Relaxed structures from a DFT study of the reaction MoCl4* + H* → MoCl3* + HCl* on Mo(321) precovered with 10.8 H per nm²

They can include metastable forms and reference structures, such as a clean host or a free molecule. Learned potentials proposed many of the starting structures, and made any amorphous part.

A slab (H12Mo66), relaxed in rev-vdW-DF2 with the first 30 atoms held:
78
Lattice="9.9571 0 0 -1.9914 11.1768 0 0 0 25" pbc="T T F"
Mo 0 0 6
Mo 7.966 1.863 6
Mo 5.974 3.726 6
Mo 3.983 5.588 6
Mo 1.991 7.451 6
Mo 0 9.314 6
Mo 2.987 0.532 6.841
Mo 0.996 2.395 6.841
Mo 8.961 4.258 6.841
Mo 6.97 6.121 6.841
Mo 4.978 7.983 6.841
Mo 2.987 9.846 6.841
Mo 5.974 1.065 7.683
Mo 3.983 2.927 7.683
Mo 1.991 4.79 7.683
Mo 0 6.653 7.683
Mo 7.966 8.516 7.683
Mo 5.974 10.379 7.683
Mo 8.961 1.597 8.525
Mo 6.97 3.46 8.525
Mo 4.978 5.322 8.525
Mo 2.987 7.185 8.525
Mo 0.996 9.048 8.525
Mo -0.996 10.911 8.525
Mo 3.983 0.266 9.366
Mo 1.991 2.129 9.366
Mo 0 3.992 9.366
Mo 7.966 5.854 9.366
Mo 5.974 7.717 9.366
Mo 3.983 9.58 9.366
Mo 6.987 0.797 10.216
Mo 4.994 2.669 10.207
Mo 3.005 4.525 10.216
Mo 1.007 6.379 10.236
Mo -0.984 8.243 10.222
Mo 6.991 10.115 10.213
Mo 4.013 6.892 11.046
Mo 0.039 1.318 11.058
Mo 7.997 3.187 11.052
Mo 6.007 5.047 11.058
Mo 2.024 8.759 11.061
Mo 0.042 10.62 11.068
Mo 5 0.01 11.885
Mo 3.022 1.846 11.898
Mo 1.029 3.709 11.93
Mo -0.987 5.585 11.896
Mo 6.993 7.456 11.887
Mo 4.979 9.307 11.901
Mo 7.951 0.538 12.748
Mo 7.943 9.838 12.742
Mo 5.997 2.404 12.75
Mo 4.003 4.225 12.77
Mo 2.012 6.096 12.798
Mo 0.025 7.992 12.817
Mo 0.922 1.076 13.548
Mo 8.909 2.955 13.505
Mo 6.981 4.795 13.477
Mo 5.012 6.609 13.492
Mo 3.034 8.565 13.5
Mo 0.989 10.401 13.504
Mo 3.95 1.586 14.223
H 3.244 6.761 14.233
H 1.039 6.949 14.195
Mo 3.915 10.953 14.248
Mo 1.891 3.481 14.276
Mo -0.095 5.323 14.341
Mo 7.901 7.217 14.345
H 0.088 8.971 14.41
Mo 5.917 9.019 14.363
H -1.829 10.768 14.373
H 5.796 10.968 14.663
H 2.35 0.493 14.834
H 0.22 2.208 14.877
H 5.986 7.225 15.053
H 4.082 9.266 15.161
H 7.444 8.672 15.454
H 1.085 4.545 15.614
H -1.085 6.229 15.657
